DFT results

With transition-state theory on PBEsol, we obtain for an isolated Au atom adsorbed at the B-type ledge of Pd(111) (triangular microfacet geometry) (remark: the same calculation in r2SCAN+rVV10 missed its lab check on barriers; the program warned about an electronic state) an intralayer hop rate per path on the terrace, 25 °C of 1.1e+10 s⁻¹ and an intralayer hop rate per path on the terrace, 100 °C of 2.9e+10 s⁻¹.
Calculations on a single Sb adatom at a close-packed step of Rh(100) with transition-state theory on r²SCAN+rVV10 with PBEsol's prefactor (remark: this method missed its lab check on barriers; the program warned about an electronic state; the slab's magnetism may be an artefact) yield an intralayer hop rate per path on the terrace, 25 °C of 3.6e-06 s⁻¹, an intralayer hop rate per path on the terrace, 100 °C of 0.014 s⁻¹, an intralayer hop rate per path on the terrace, 250 °C of 170 s⁻¹ and an intralayer hop rate per path on the terrace, 400 °C of 33000 s⁻¹.
With transition-state theory on PBEsol, we obtain for a stepped V(110) surface with a single Ru adatom at a close-packed step (remark: the same calculation in r2SCAN+rVV10 missed its lab check on barriers) an intralayer hop rate per path on the terrace, 25 °C of 5.1e+06 s⁻¹, an intralayer hop rate per path on the terrace, 100 °C of 6.6e+07 s⁻¹, an intralayer hop rate per path on the terrace, 250 °C of 1.2e+09 s⁻¹ and an intralayer hop rate per path on the terrace, 400 °C of 6.1e+09 s⁻¹.
With transition-state theory on RPBE with r²SCAN+rVV10's prefactor, we obtain for an isolated In atom adsorbed at the B-type ledge of Cu(111) (triangular microfacet geometry) (remark: the same calculation in r2SCAN+rVV10 missed its lab check on barriers; only a scale, as the barrier is under 3 kT) an intralayer hop rate per path on the terrace, 25 °C of 3.1e+11 s⁻¹, an intralayer hop rate per path on the terrace, 100 °C of 3.9e+11 s⁻¹, an intralayer hop rate per path on the terrace, 250 °C of 4.9e+11 s⁻¹ and an intralayer hop rate per path on the terrace, 400 °C of 5.6e+11 s⁻¹.
With transition-state theory on PBEsol, we obtain for an isolated In adatom at the A step of stepped Hf(0001) (square microfacet) (remark: the same calculation in r2SCAN+rVV10 missed its lab check on barriers) an intralayer hop rate per path on the terrace, 25 °C of 1.4e+10 s⁻¹ and an intralayer hop rate per path on the terrace, 100 °C of 3.8e+10 s⁻¹.
Calculations on a single Mn adatom at an A step (with a square microfacet) of Ir(111) with transition-state theory on PBEsol with r²SCAN+rVV10's prefactor (remark: the same calculation in r2SCAN+rVV10 missed its lab check on barriers) yield an intralayer hop rate per path on the terrace, 25 °C of 9.7e+08 s⁻¹, an intralayer hop rate per path on the terrace, 100 °C of 4.7e+09 s⁻¹, an intralayer hop rate per path on the terrace, 250 °C of 2.8e+10 s⁻¹ and an intralayer hop rate per path on the terrace, 400 °C of 7.5e+10 s⁻¹.
Calculations on a single Nb adatom at a close-packed step of Ni(100) with transition-state theory on r²SCAN+rVV10 with RPBE's prefactor (remark: this method missed its lab check on barriers; the adatom is metastable, as it's lower once it enters or rearranges the surface) yield an intralayer hop rate per path on the terrace, 25 °C of 0.0053 s⁻¹, an intralayer hop rate per path on the terrace, 100 °C of 4.9 s⁻¹, an intralayer hop rate per path on the terrace, 250 °C of 12000 s⁻¹ and an intralayer hop rate per path on the terrace, 400 °C of 870000 s⁻¹.